Computed values

C on Si's site near the interface of nitrided SiO2 on the polar faces of 4H-SiC, Si-face 4H-SiC(0001)/nitrided SiO$_2$ interface 1, 0.7 Å on the 4H-SiC side | TASK (remark: one site in one model; a metastable level in HSE06; the same calculation in HSE06 missed its lab check) | defect level (0/-1) above E$_V$ of 4H-SiC: 2.31 eV | defect level (-1/-2) above E$_V$ of 4H-SiC: 2.77 eV